{"formula": "Zr2N", "sg": "P42/mnm", "xc": "HSE06", "lowest zone-center optical phonon frequency (negative if imaginary) [cm⁻¹]": 54.57}
{"formula": "MoNbCN", "sg": "R3m", "xc": "HSE06", "mean atomic volume [Å³ per atom]": 10.6}
{"formula": "ZnLuMg", "sg": "P-62m", "xc": "HSE06", "calculated band-gap energy [eV]": 0.00}
{"formula": "ZnPd2Mo", "sg": "I4/mmm", "xc": "PBEsol", "mean atomic volume [Å³ per atom]": 14.3}
{"formula": "NaGeP", "sg": "R3m", "xc": "vdW-DF", "CBM effective mass [mₑ]": 0.29}
{"formula": "TlBa2CsI6", "sg": "R3", "xc": "PBEsol+D3", "hole conductivity effective mass (directional harmonic mean) [mₑ]": 2.551}
{"formula": "ZnMnNiSr", "sg": "R3m", "xc": "MACE-MPA-0 (machine-learned potential)", "modulus of rigidity (Hill average) [GPa]": 24.70, "Young's modulus E in the Hill approximation [GPa]": 64.00, "c11 [GPa]": 123.9, "c12 [GPa]": 49.40, "c13 [GPa]": 16.63, "c33 [GPa]": 79.27}
{"formula": "ZrIrLiAl", "sg": "F-43m", "xc": "r2SCAN", "remark": "without LO-TO splitting", "top zone-centre optical mode [cm⁻¹]": 421}
{"formula": "VCsI3", "sg": "P63/mmc", "xc": "r2SCAN", "remark": "not the ground state", "lowest zone-center optical phonon frequency (negative if imaginary) [cm⁻¹]": 23.21}
{"formula": "Al3Ga3Sb5As", "sg": "P3m1", "xc": "PBEsol", "compression modulus [GPa]": 55}
{"formula": "Zn4Cd4S7Se", "sg": "P3m1", "xc": "HSE06", "calculated smallest direct gap [eV]": 1.774}
{"formula": "PdNaCsH2", "sg": "R3m", "xc": "HSEsol", "calculated smallest direct gap [eV]": 2.490}
{"formula": "Zn2Pd2MgSr", "sg": "P-3m1", "xc": "HSE06", "calculated band-gap energy [eV]": 0.00}
{"formula": "Al2Ga3As2Sb3", "sg": "R3m", "xc": "PBEsol", "calculated band-gap energy [eV]": 0.18}
{"formula": "GaPdLa", "sg": "Imm2", "xc": "vdW-DF-cx", "D(E) averaged from about 0.4 eV below to about 0.4 eV above EF [states/eV per atom]": 0.684}
{"formula": "ZrVI6", "sg": "P-31m", "xc": "PET-OMat-S+D3(BJ) (machine-learned potential)", "remark": "not the ground state", "lowest zone-center optical phonon frequency (negative if imaginary) [cm⁻¹]": 53.60}
{"formula": "NiPtO3", "sg": "R-3", "xc": "r2SCAN", "unit-cell edge length a [angstrom]": 5.154, "cell length c [angstrom]": 13.68, "crystallographic density Dx [g/cm³]": 9.551, "mean NN distance [angstrom]": 1.993}
{"formula": "Al2Cu3Mo", "sg": "P4/mmm", "xc": "PET-OMat-S (machine-learned potential)", "modulus of rigidity (Hill average) [GPa]": 45.35, "Young's modulus E in the Hill approximation [GPa]": 123.3, "c11 [GPa]": 207.3, "c12 [GPa]": 104.1, "c13 [GPa]": 141.9, "c33 [GPa]": 143.9}
{"formula": "CaBa3", "sg": "P4/mmm", "case": "cell parameters taken from Ba3Sr", "xc": "HSE06", "calculated band-gap energy [eV]": 0.00}
{"formula": "Ge3Si", "sg": "P-4m2", "case": "6 GPa", "xc": "HSE06", "calculated smallest direct gap [eV]": 1.183}
{"formula": "ruthenium disulfide", "sg": "P42/mnm", "xc": "PBEsol", "lowest zone-center optical phonon frequency (negative if imaginary) [cm⁻¹]": -53.43}
{"formula": "AlIn2P2As", "sg": "Cm", "case": "2 GPa", "xc": "HSE06", "mean atomic volume [Å³ per atom]": 24.0}
{"formula": "PtRu2Nb", "sg": "P4/mmm", "xc": "TM", "D(E) averaged from about 0.2 eV below to about 0.2 eV above EF [states/eV per atom]": 0.760, "mean Fermi velocity ⟨vF⟩ [10⁵ m/s]": 4.614}
{"formula": "VW2Nb2C5", "sg": "P3m1", "xc": "rSCAN", "D(E) averaged from about 0.2 eV below to about 0.2 eV above EF [states/eV per atom]": 0.571}